Calculated properties

Compound	Space group	Functional	Remark	vL (polycrystal) [km/s]	Polycrystalline shear wave velocity [km/s]	Debye temperature derived from elastic moduli [K]
Pt₇Ni	Fm3̄m	PET-OMat-S (machine-learned potential)	-	3.877	1.666	226.8
Ni₃PdO₄	Fmmm	DFT (r2SCAN)	-	6.337	2.807	432.2
ordered MgGeAs₀.₅P₁.₅	C2	DFT (PBEsol)	-	5.579	2.939	346.3
Y4Ti4SiGe3	I4mm	DFT (PBEsol)	-	5.450	3.028	368.4
MnNi2	Fd-3m	PET-OMat-S (machine-learned potential)	not the ground state	5.462	3.014	434.5
Ru₄ZrGe₃	Im3̄m	hybrid DFT (HSE06)	-	6.026	3.139	432.2
Lu₃ScS₄F₄	I4mm	DFT (PBEsol)	-	5.285	2.922	396.7
LaAu₄Sb	F4̄3m	DFT (r2SCAN)	-	2.964	0.768	93.46